Within DFT (PBEsol), the (10-14) surface of Ni3C in R-3c (no spin) is found to have a WF of 4.81 eV.
Within G₀W₀@r2SCAN, with spin-orbit coupling where it matters, averaged at 300 K, over all directions, cubic BaZrO3 is found to have a G0W0 avg. electron mass m* of 0.573 m_e.
MgCdTeSe in R3m, no. 160 was studied in HSE06+D3, where its calculated band gap E_g equals 1.92 eV.
NiTeO4 in P2_1/c, no. 14 was studied in HSE06 hybrid DFT (remark: without scattering by spins), where its HSE06 lattice thermal conductivity in the a direction at 300 K from the phonon BTE equals 14.98 W/(m K), its κ_ph,b (300 K, HSE06 BTE) equals 16.88 W/(m K), its c-axis lattice thermal conductivity at 300 K from the Boltzmann transport equation with HSE06 equals 24.70 W/(m K), its directionally averaged lattice thermal conductivity κ_L of the isotopically pure crystal at 300 K from the HSE06 phonon BTE equals 19.97 W/(m K) and its κ_L along the highest-κ_L direction (BTE, HSE06, 300 K) equals 26.54 W/(m K).
CuBe2GaTe4 in I-4, no. 82 (temperature: 600, bands: hse06, carriers: holes, doping: 19) was studied in strained cells' levels (r2SCAN, without spin-orbit coupling), where its DP constant for holes equals 1.4 eV.
TbRhSb in Pnma, no. 62 was studied in r2SCAN meta-GGA, where its volumetric mass density equals 9.99 g/cm³, its energy relative to competing phases equals -54 meV atom⁻¹ and its electronic density of states at the Fermi level N(E_F) equals 0.47 per eV per atom.
Within HSE06 hybrid DFT, AgZn2AlTe4 in I-4 is found to have a V/N of 29.9 Å3/atom.
Sr6CeO8 in Fm-3m, no. 225 was studied in HSE06 hybrid DFT (remark: without LO-TO splitting), where its top zone-centre optical mode equals 560 cm-1.
Within r2SCAN meta-GGA, a (130) slab of ordered Hf2In2.5Al0.5 in P4/m, no. 83 is found to have a surface energy σ of 1.39 J m⁻².
Within r2SCAN meta-GGA, GdTeCl in Pmmn, no. 59 is found to have a V/N of 35.3 Å3/atom.
CrPt6Al in P4/mmm was studied in r2SCAN meta-GGA, where its incompressibility equals 241 GPa.
Within Meep, on r2SCAN, Sc2Ir6B in Fm-3m, no. 225 is found to have an extinction ratio of the wire grid at 365 nm of 40.0 dB and a transmission of the wire grid at 365 nm of 64 %.